Computed values

r2SCAN meta-GGA gives Ba3Zn2In3 [Cmcm] a mean Bader basin volume (Ba) of 31.9 Å³, a mean Bader basin volume (Zn) of 25.6 Å³ and a mean Bader basin volume (In) of 38.0 Å³. r2SCAN meta-GGA gives MgHfNiZn [F4̄3m] a volume of 15.7 Å³/atom. r2SCAN meta-GGA predicts that Y₂ZrAs₃ [I4/mmm] has a mean Bader charge (Y) of 1.77 e, a mean Bader charge (Zr) of 1.76 e and a mean Bader charge (As) of -1.77 e. r2SCAN meta-GGA gives Nb₁₄MoPd [P4/mmm] a formation energy of -0.07 eV/atom. r2SCAN shifted to the HSE06 gap predicts that Bi₂RuO₅ [P2₁/c] has a refractive index at long wavelengths of 2.73, an electronic permittivity of 7.45, a refractive index at 589 nm of 2.98, a birefringence at long wavelengths of 0.415, a birefringence at 589 nm of 0.817 and an onset of direct absorption at 1 per μm of 1.70 eV. r2SCAN meta-GGA gives Hf3Ti3Ge2Si [P-62m] a nearest neighbours (Ti–Si) of 2.52 Å, a nearest neighbours (Ti–Ge) of 2.70 Å and a nearest neighbours (Hf–Si) of 2.82 Å. r2SCAN meta-GGA predicts that Zn₈Si [I4/mmm] has a formation energy of 0.11 eV/atom. r2SCAN+U+rVV10 predicts that CuHAsO₄·H₂O [P1̄] has an electrons per atom (filled shells, Cu 3d) of 9.2, a band centre from the valence band top (filled shells, Cu 3d) of -3.16 eV, an electrons per atom (filled shells, H 1s) of 0.4, a band centre from the valence band top (filled shells, H 1s) of -7.06 eV, an electrons per atom (filled shells, As 4s) of 0.5 and a band centre from the valence band top (filled shells, As 4s) of -9.28 eV. HSE06 hybrid DFT gives CsKCd2P2 [P-3m1] a calculated band gap of 1.09 eV. r2SCAN meta-GGA predicts that Rb₂LiMnH₆ [P3̄m1] has a field gradient Vzz (Rb) of 3.73 ×10²¹ V/m², a field gradient's asymmetry (Rb) of 0.00, a quadrupole coupling size (Rb) of 12.0 MHz, a highest NQR line (Rb) of 6.01 MHz, a field gradient Vzz (Li) of -0.33 ×10²¹ V/m² and a field gradient's asymmetry (Li) of 0.00. r2SCAN+rVV10 predicts that RbPaSe₂ [R3̄m] has a nearest neighbours (Pa–Se) of 2.93 Å and a nearest neighbours (Rb–Se) of 3.38 Å. r2SCAN meta-GGA gives Ti₂SbN [P6₃/mmc] a width of hyperbolic range of 0.00 eV and a mean interband ε2 from 800 to 2500 nm of 38. r2SCAN meta-GGA predicts that ZrNi₉Zn₂ [P4/mmm] has a nearest neighbours (Ni–Ni) of 2.47 Å, a nearest neighbours (Ni–Zn) of 2.48 Å and a nearest neighbours (Zr–Ni) of 2.57 Å. HSE06 hybrid DFT gives SrIr2As2 [P3221] a calculated band gap of 0.47 eV. r2SCAN meta-GGA gives Nb₃O₇F [Cmmm] an electron effective mass of 0.56 m_e. r2SCAN+rVV10 gives KBiCuBr₆ [C2] a hole mass (along b) of 6.6 m_e, a hole mass (at 3° from [10−1]) of 7.0 m_e and a hole mass (along [101]) of 9.8 m_e.